1. clean TiN (100) facet, reaction [C4H10N]* + Mo(CO)6 → [C4H10N]Mo(CO)5* + CO at a full inhibitor layer of butylamine (bound by BuNH2 → C4H10N* + ½ H2; 5.6 per nm²), less one molecule per cell,, supercell area of 1.78 nm²: rev-vdW-DF2//r²SCAN+rVV10 (remark: not checked against measurements) reaction energy before product desorption, relative to the separated reactants 0.75 eV, reaction energy from the separated reactants to the separated products 0.86 eV
2. NH2-covered SiO2(101) in the α-cristobalite phase with an areal density of 4.9 NH2/nm², reaction N-H* + Hf(MeCp)2Me(OMe) → N-Hf(MeCp)2Me* + MeOH (Hf(MeCp)2Me(OMe) = methoxo(methyl)bis(methylcyclopentadienyl)hafnium), supercell area of 1.63 nm²: ωB97M-V//r²SCAN+rVV10 (remark: not checked against measurements; the gaseous product is hardly bound there; the slab has a lower form; the surface is metastable, as it has a lower form) reaction energy before product desorption, relative to the separated reactants 0.12 eV
3. bare W(110), reaction MoCp2H2 → MoH(C5H5)2* + H* (MoCp2H2 = bis(cyclopentadienyl)dihydridomolybdenum) at a full inhibitor layer of butanethiol (bound by BuSH → C4H9S* + ½ H2; 6.1 per nm²), less one molecule per cell,, 1.48 nm² cell: rev-vdW-DF2//r²SCAN+rVV10 (remark: not checked against measurements; other bonds change too; the inhibitors move aside, over an unknown barrier; the reference layer relaxed to a lower form) reaction energy before product desorption, relative to the separated reactants 0.46 eV
4. amorphous HfO2 with 6.7 OH/nm², reaction O-H* + Y(MeCp)3 → O-Y(MeCp)2* + MeCpH (Y(MeCp)3 = tris(methylcyclopentadienyl)yttrium), supercell area of 1.19 nm²: ωB97M-V//r²SCAN+rVV10 (remark: not checked against measurements; one patch of a glass that a learned potential made) reaction energy from the separated reactants to the separated products -1.86 eV
5. bare Ru(0001), reaction Ru(tmm)(CO)3 → Ru(tmm)(CO)2* + CO* (Ru(tmm)(CO)3 = tricarbonyl(trimethylenemethane)ruthenium) at a full inhibitor layer of 1,2-ethanedithiol (bound by ethanedithiol → C2H5S2* + ½ H2; 3.2 per nm²), less one molecule per cell,, 1.57 nm² cell: r²SCAN+rVV10 (remark: not checked against measurements; other bonds change too) reaction energy before product desorption, relative to the separated reactants -2.51 eV
6. clean Cu(111), reaction C7H5O2* → C7H5O* + O* at a full inhibitor layer of benzoic acid (bound by PhCOOH → C7H5O2* + ½ H2; 5.4 per nm²), supercell area of 1.48 nm²: RPBE//r²SCAN+rVV10 (remark: r2SCAN+rVV10 missed its lab check on layers' densities and losses; other bonds change too; the products may lie far above their lowest places) heat of reaction at the DFT energy level (ΔE), to adsorbed products 2.60 eV